BaPdCuSb2 (space group P4/nmm)
functional: LDA
remark: doubtful: it includes the strain energy of another functional's geometry
energy of formation: -0.7 eV per atom

Nb8N (space group P4_2/mnm), sulfur replacing nitrogen, 1 in every 4 substituted
functional: GAM
density of states within about 0.4 eV of the Fermi level: 0.870 states/eV per atom